Q: What does r2SCAN meta-GGA give for a film, in (110) orientation, of Zr4NbPd3 (~7 Å thick, outermost Pd replaced by Pt)?
A: The average DOS within approximately ±0.2 eV of the Fermi level is 1.306 states/eV per atom.